{"formula": "Pb₄Sn₃S₄Se₃", "sg": "Cm, #8", "case": "S-site Sb (Sb_S) (site 3 of 4), 1 in 12", "xc": "HSE06", "remark": "doubtful: it includes the strain energy of another functional's geometry", "energy of substitution [eV]": 1.61}
{"formula": "Pd₇GaAs₂Te₂", "sg": "I4/mmm, #139", "case": "Te-site Se (Se_Te), 1 in 4", "xc": "r²SCAN-L", "energy of substitution [eV]": 0.18}
{"formula": "ordered CdS₀.₆Te₀.₄", "sg": "Cm, #8", "case": "S-site P (P_S) (site 3 of 3), 1 in 9", "xc": "PET-OMat-S (machine-learned potential)", "energy of substitution [eV]": 1.61}
{"formula": "Ga3AlP3Sb", "sg": "P3m1", "case": "Ge substituting for Ga (site 2 of 6), 1 in 18", "xc": "OFR2", "remark": "doubtful: it includes the strain energy of another functional's geometry", "energy of substitution [eV]": 1.21}
{"formula": "karrooite (MgTi2O5)", "sg": "Cmcm", "case": "Cu substituting for Mg, 1 in 6", "xc": "r²SCAN+rVV10", "remark": "doubtful: it includes the strain energy of another functional's geometry", "energy of substitution [eV]": 5.27}
{"formula": "D022 VAl₃", "case": "vanadium-site Zn (Zn_V), 1 in 9", "xc": "r2SCAN", "energy of substitution [eV]": 2.45}
{"formula": "zinc-blende ZnS", "sg": "F4̄3m, #216", "case": "Zn-site Pt (Pt_Zn), 1 in 16", "xc": "MS0", "remark": "doubtful: it includes the strain energy of another functional's geometry", "energy of substitution [eV]": 3.59}
{"formula": "PtPd3P", "sg": "C2/m", "case": "Ag substituting for Pt, 1 in 6", "xc": "MACE-MPA-0 (machine-learned potential)", "energy of substitution [eV]": 0.67}
{"formula": "Rh₃Sn₄", "sg": "R3̄m, #166", "case": "Rh-site Cu (Cu_Rh) (next to 2 Rh and 6 Sn), 1 in 12", "xc": "OFR2", "remark": "doubtful: it includes the strain energy of another functional's geometry", "energy of substitution [eV]": 0.54}
{"formula": "V₃Al₂C", "sg": "P4₁32, #213", "case": "Al-site Pb (Pb_Al), 1 in 8", "xc": "PBEsol", "energy of substitution [eV]": 2.38}
{"formula": "tetragonal SrHfO₃", "case": "Hf-site Lu (Lu_Hf), 1 in 6", "xc": "N12", "remark": "doubtful: it includes the strain energy of another functional's geometry", "energy of substitution [eV]": 3.42}
{"formula": "Si5C", "sg": "P-4m2", "case": "Ge substituting for C, 1 in 8", "xc": "HSE06", "energy of substitution [eV]": -0.52}
{"formula": "TiNb2N3", "sg": "P-6m2", "case": "C substituting for N (next to 6 Nb), 1 in 12", "xc": "r2SCAN", "energy of substitution [eV]": 2.09}
{"formula": "PdGeSe₃", "sg": "C2/m, #12", "case": "Se-site I (I_Se) (site 1 of 3), 1 in 18", "xc": "r2SCAN", "remark": "doubtful: it includes the strain energy of another functional's geometry", "energy of substitution [eV]": 1.10}
{"formula": "In2Ga2BAs5", "sg": "Cm", "case": "Te substituting for As (site 2 of 5), 1 in 15", "xc": "PBEsol", "energy of substitution [eV]": 0.79}
{"formula": "A15 V₃Sb", "case": "Sb-site Ga (Ga_Sb), 1 in 8", "xc": "r²SCAN-L", "energy of substitution [eV]": 0.18}
{"formula": "NbSn₃S₈", "case": "Nb-site Zr (Zr_Nb) in a sheet, 1 in 4", "xc": "PET-OMAD-S (machine-learned potential)", "energy of substitution [eV]": -1.75}
{"formula": "Sc₈Se₃S₄", "sg": "C2/m, #12", "case": "S-site N (N_S) (site 3 of 3), 1 in 8", "xc": "PET-OMAD-S (machine-learned potential)", "energy of substitution [eV]": 0.79}
{"formula": "Cs3KS2", "sg": "P-4m2", "case": "Bi substituting for S, 1 in 8", "xc": "MACE-MPA-0+D3(BJ) (machine-learned potential)", "energy of substitution [eV]": 2.66}
{"formula": "Pd₂BiTe₃", "sg": "P3̄m1, #164", "case": "Bi-site As (As_Bi), 1 in 6", "xc": "SOGGA", "energy of substitution [eV]": 0.32}
{"formula": "MoSi2-type Ti₂Pd", "sg": "I4/mmm, #139", "case": "Pd-site Ag (Ag_Pd), 1 in 9", "xc": "PET-OMat-S (machine-learned potential)", "energy of substitution [eV]": 1.44}
{"formula": "ordered In₀.₆Al₀.₄Sb", "sg": "R3m, #160", "case": "Al-site Sn (Sn_Al) (site 2 of 2), 1 in 8", "xc": "HSE06", "energy of substitution [eV]": 1.09}
{"formula": "ScSb₃S₆", "sg": "P2₁/m, #11", "case": "S-site P (P_S) (site 4 of 6), 1 in 24", "xc": "r²SCAN+D3(BJ)", "energy of substitution [eV]": 2.18}
{"formula": "La2Ti2SiO9", "sg": "C2/m", "case": "Ce substituting for La (19-fold site), 1 in 4", "xc": "mBEEF", "remark": "doubtful: it includes the strain energy of another functional's geometry", "energy of substitution [eV]": 0.51}
{"formula": "K₃NO₃", "sg": "I4cm, #108", "case": "O-site Cl (Cl_O) (6-fold site), 1 in 12", "xc": "r2SCAN", "energy of substitution [eV]": -1.27}
{"formula": "chalcopyrite MgGeAs₂", "case": "Mg-site Ag (Ag_Mg), 1 in 10", "xc": "PBEsol", "energy of substitution [eV]": 1.65}
{"formula": "beta-HgS", "case": "Hg-site As (As_Hg), 1 in 27", "xc": "r2SCAN", "energy of substitution [eV]": 1.60}
{"formula": "Ga5Al3P6As2", "sg": "Cm", "case": "Pb substituting for Al (next to 3 As and 1 P), 1 in 6", "xc": "TM", "remark": "doubtful: it includes the strain energy of another functional's geometry", "energy of substitution [eV]": 2.35}
{"formula": "Ba₂Au₇Bi", "sg": "P4̄m2, #115", "case": "Bi-site Pb (Pb_Bi), 1 in 4", "xc": "r²SCAN-L", "remark": "doubtful: it includes the strain energy of another functional's geometry", "energy of substitution [eV]": 0.02}
{"formula": "Ta₂PdS₆", "sg": "C2/m, #12", "case": "S-site Br (Br_S) (site 2 of 3), 1 in 18", "xc": "optB88-vdW", "remark": "doubtful: it includes the strain energy of another functional's geometry", "energy of substitution [eV]": 0.43}
{"formula": "BaLa2ZnO5", "sg": "I4/mcm", "case": "Au substituting for Zn, 1 in 4", "xc": "r2SCAN", "energy of substitution [eV]": 4.38}
{"formula": "Ta₂VSi₂", "sg": "P4/mbm, #127", "case": "vanadium-site Cr (Cr_V), 1 in 6", "xc": "PBEsol", "remark": "doubtful", "energy of substitution [eV]": 0.66}